compound; system; functional; remark; relative energy ΔE of the reactant complex (free gas + empty glass = 0) [eV]
non-crystalline SiOₓ of composition x = 1.75 (Si₄₀O₇₀ cell); reaction Si-O + H2O → Si-OH + H-O of one molecule with one Si-O bond, attack on Si bonded to 4 O, cleaving one typical 1.62 Å bond to O that bridges 2 Si at 125°; r2SCAN on r2SCAN+rVV10 geometries; "not checked against measurements; the glass is a bond-switching model"; -0.31
a-Si₂N₂O; reaction Si-O + HCl → Si-Cl + H-O of one molecule with one Si-O bond, for one representative 1.6 Å Si–O bond, attacked Si coordinated by 3 O and 1 N, leaving O by 2 Si, Si–O–Si angle 145°; r2SCAN+rVV10; "not checked against measurements; a learned potential made the glass"; 1.99
organosilicate glass (SiCOH) with one methyl group to each Si (modelled as Si22C22O33H66); reaction Si-O + HBr → Si-Br + H-O of one molecule with one Si-O bond, at one 1.65 Å bond picked for a low product, with the attacked Si bonded to 3 O and 1 C, and the leaving O to 2 Si at an angle of 128° to the bond; PBE0-D3(BJ) on r2SCAN+rVV10 geometries; "not checked against measurements; the glass is a bond-switching model"; -0.18
non-crystalline SiCN hydrogenated to 39 at.% H (cell formula Si₃₆N₂₂C₂₈H₅₄); reaction Si-H + H2 → Si-H + H2 of one molecule with one Si-H bond, at one Si–H bond of length 1.49 Å chosen for a low saddle-point energy, with nearest neighbours 1 H, 2 N and 1 C for the attacked atom and 1 Si for the leaving atom; r2SCAN on r2SCAN+rVV10 geometries; "not checked against measurements; the glass is a bond-switching model"; -0.03
borophosphosilicate glass with three B and two P to 14 Si (modelled as Si28B6P4O75); reaction P=O + H2O → P(OH)-OH of one molecule with one P=O bond, at one 1.45 Å bond picked for a low transition state, with the attacked P bonded to 4 O, and the double bond's O to 1 P; PBE0-D3(BJ) on r2SCAN+rVV10 geometries; "not checked against measurements; the glass is a bond-switching model; other bonds change too"; 0.05
a-Si₄O₅N₂; reaction Si-N + H2O → Si-OH + H-N of one molecule with one Si-N bond, one representative bond, length 1.73 Å, reacting Si center with 2 O and 2 N neighbors, departing N with 3 Si at 107° and 129° relative to the bond; r2SCAN on r2SCAN+rVV10 geometries; "not checked against measurements; a learned potential made the glass; other bonds change too"; -0.43
phosphosilicate glass with one P to eight Si (modelled as Si32P4O74); reaction Si-O + HF → Si-F + H-O of one molecule with one Si-O bond, at one 1.63 Å bond picked for a low product, with the attacked Si bonded to 4 O, and the leaving O to 2 Si at an angle of 156° to the bond; rev-vdW-DF2 on r2SCAN+rVV10 geometries; "not checked against measurements; the glass is a bond-switching model"; 0.12
Si-rich a-SiN:H with 13 at.% H (Si₅₂N₅₆H₁₆ model); reaction Si-N + HF → Si-F + H-N of one molecule with one Si-N bond, one scissile bond of 1.75 Å, chosen for a low-energy TS, Si under attack linked to 3 N and 1 Si, leaving-group N linked to 3 Si at 113° and 116° to the scissile bond; PBE0-D3(BJ) on r2SCAN+rVV10 geometries; "not checked against measurements; the glass is a bond-switching model"; -0.69